DFT results

a-In-Zn-O (cation ratio In:Zn = 5:1), In atom (bonded to 6 O; 2.44 Å from the defect) at an O vacancy holding one H (charge +1; as H on metal; the missing O was bonded to 4 In; nearest metals In at 2.0 Å, In at 2.4 Å, In at 2.4 Å, In at 2.9 Å and In at 3.4 Å) | r²SCAN (remark: not checked against measurements; a learned potential made the glass; without the cell's charged background, about 0.2 eV higher per unit of positive charge; with the core hole its sign may differ) | initial-state In 1s core-level binding energy shift relative to the In average in the defect-free film: 0.17 eV | initial-state In 1s core-level binding energy shift relative to the same atom in the defect-free structure: 0.10 eV